First-principles data

crystal & symmetry & case & method & result \\
\hline
intermetallic Nb$_2$Ga$_3$Al$_3$ & P-4m2 & Ga$_\text{Al}^{×}$ (next to 4 Al, 4 Ga and 4 Nb), supercell size: 32 atoms, reference: pure elements & PET-OMat-S+D3(BJ) (machine-learned potential) & E$_{form}$ 0.20 eV \\
intermetallic LaPd$_5$Al$_2$(100) & I4/mmm & slab thickness = 8.3 Å & PBEsol & surface formation energy 1.53 J/m^2 \\
TaTi2Cr3P3 & Amm2 & - & PBEsol+DMFT & long-time d-shell moment in the paramagnet (maximum over sites) 0.142 Bohr magnetons; largest instantaneous d-shell magnetic moment 1.876 Bohr magnetons; quasiparticle mass renormalization 1.187 \\
NSbTi$_2$(11-20) & P6$_3$/mmc & slab thickness = 8.0 Å & r2SCAN & surface formation energy 1.37 J/m^2 \\
rubidium sodium rhodium bromide Rb$_2$NaRhBr$_6$ & - & (10-10) surface slab, thickness ≈ 13 Å, indices referred to the ordered cell, Cs substituted for the outermost Rb & r2SCAN & E$_{vac}$ − E$_{CBM}$ 3.48 eV \\
InGa4Al2N7 & Cm & neutral Ga-on-Al antisite (site 1 of 2), 42-atom cell & r2SCAN & average outward movement of the atoms coordinating the defect site 0.054 Å; largest displacement magnitude among host-lattice atoms 0.057 Å \\
Hf2Ge & I4/mcm & Ga substituting for Ge, 1 in 8 & PET-OMAD-S (machine-learned potential) & substitution energy 0.72 eV \\
iridium indium oxide IrIn$_2$O$_6$ & Pnnm & (100) surface, slab thickness = 10.0 Å & MACE-MPA-0 (machine-learned potential) & surface formation energy 0.57 J/m^2 \\